Within r²SCAN, WTiMo₂O₈ (Cm) is found to have a ρ of 6.099 g cm⁻³, an average nearest-neighbour interatomic distance of 1.892 Å, a lattice parameter a of 12.66 Å, a unit-cell edge length b of 3.893 Å, a c of 6.522 Å and a lattice parameter β (conventional cell) of 110.9 deg.
Within HSE06, SrMnCl4 (P2/m) (spins 120° spiral) is found to have a calculated VBM–CBM gap of 5.00 eV.
Within LDA, ordered TiS₀.₅Se₁.₂₅Te₀.₂₅ (P3m1) is found to have a DOS near EF (about ±0.4 eV) of 0.421 states/eV per atom.
C₁₀H₆Te₂ (P1̄) (under biaxial strain of -3.6% in the (001) plane) was studied in r²SCAN+D3(BJ), where its calculated VBM–CBM gap equals 1.89 eV.
Within HSE06, Pd₄Ni (I4/mmm) is found to have a total magnetic moment per atom of 0.49 Bohr magnetons per atom.
Within SevenNet-0 (machine-learned potential), In4GaPSb4 (Imm2) is found to have a bulk modulus of 39 GPa.
Within r²SCAN, WAlCu (I4mm) is found to have a DOS near EF (about ±0.2 eV) of 0.363 states/eV per atom and an average electron speed at the Fermi level of 5.482 10⁵ m/s.
Mn4Pd3Ni (I4/mmm) (on the lattice of Mn4Co3Ni) was studied in HSE06, where its calculated VBM–CBM gap equals 0.00 eV.
Ti₃S₄SeTe (P3m1) (under an applied pressure of 8 GPa) was studied in TASK, where its calculated VBM–CBM gap equals 0.00 eV.
HgPbZn₂Te₄ (C2/m) was studied in PBEsol, where its mean atomic volume equals 26.0 A^3/atom.
Within PBEsol+D3, H8NC3Cl (P21/c) is found to have a harmonic mean of the directional hole effective masses of 3.693 m₀.
Sr3Fe2O4I2 (I4/mmm) was studied in PBEsol, where its bulk modulus equals 30 GPa.